Simulation summary

Calculations on a Br_{O} center in hexagonal La2O3 (site 1a, local environment La: 6, O: 6, mean bond length at the site 2.94 Å) with DD-RSH-CAM (remark: a lower state may be missing; a further charge may be stable; this method missed its lab check) yield a highest stable defect charge state of 1 e.
Calculations on the gas-phase ion-pair formation e⁻ + HfPhCl3 → HfPhCl2⁺ (rearranged) + Cl⁻ + e⁻ with PBE0-D3(BJ)//ωB97X-D3(BJ) (remark: not checked against measurements) yield a thermodynamic energy threshold E_thr at 0 K of 8.42 eV.
With LAK ΔSCF on r²SCAN geometries, we obtain for an O atom (neighbours Ga at 2.04 Å (which has 5 O), In at 2.08 Å (5 O), Zn at 2.17 Å (5 O), In at 2.21 Å (5 O); 3.84 Å from the defect) at an O vacancy holding one H (charge +1; as H on metal; the missing O was bonded to 2 In and 1 Ga; nearest metals Ga at 1.9 Å, In at 2.3 Å, In at 2.6 Å, Zn at 2.8 Å and In at 3.1 Å) in amorphous phase of InGaZnO4 (270 K/ps quench) (remark: not checked against measurements; a learned potential made the glass; without the cell's charged background, about 0.2 eV higher per unit of positive charge) an O 1s chemical shift in binding energy, referenced to the average of all O sites in the defect-free film of -0.03 eV.
Calculations on a free-standing 0.61 nm diameter [100] nanowire of NbP (I41md) (6 atoms per repeat, as Nb3P3, 300 K, current along the wire) with r2SCAN (remark: not checked against measurements) yield a ballistic conductance G with a rigid -0.2 eV shift of the Fermi level of 4.99 G₀, a ballistic conductance G with a rigid -0.1 eV shift of the Fermi level of 4.96 G₀, a ballistic conductance G with a rigid +0.1 eV shift of the Fermi level of 4.99 G₀ and a ballistic conductance G with a rigid +0.2 eV shift of the Fermi level of 4.78 G₀.
With a collision-limit estimate on r²SCAN-D4//PBE0-D3(BJ), we obtain for the gas-phase reaction [GaCl2I]2 → 2 GaCl2I (remark: not checked against measurements) a log₁₀ of the upper-bound high-pressure-limit rate coefficient in s⁻¹ at 200 °C of 9.0, a log₁₀ of the upper-bound high-pressure-limit rate coefficient in s⁻¹ at 300 °C of 10.8 and a log₁₀ of the upper-bound high-pressure-limit rate coefficient in s⁻¹ at 400 °C of 12.1.
Calculations on the W-for-In substitution with H introduced near the bixbyite In2O3(001)/amorphous Al2O3 heterointerface (distance to interface 1: 0.9 Å, bixbyite In2O3 side) with HSE06 (remark: one site in one model; the passivant doesn't stay bonded at the defect; its depth differs with its charge; this method missed its lab check) yield an isotropic 183W hyperfine splitting constant of the atom bearing the most spin density, in the +2 charge state of -72.6 MHz.
Calculations on the reaction 1/2 O2(g) → O(surface) on initially bare Ge(100), with buckled dimers (p(2×2)), after adsorbing 0.8 O per nm² (1.28 nm² cell) with r²SCAN+rVV10 (remark: this method missed its lab check on metals; a rebuilt layer, which a real surface needn't reach) yield a mean energy change of the reaction on going from zero to this coverage of -2.50 eV.
With rev-vdW-DF2, we obtain for Bi_Se in free-standing monolayer 2H-MoSe2 a favoured charge state q for E_F in the middle of the gap of -1 e.